Within GGA-PBE, Zr on the Ta site in TaTi3Si4 (Pmmm) (1/4 substitution) is found to have a mean density of states in a window of roughly ±0.4 eV centred on E_F of 0.610 states/eV per atom.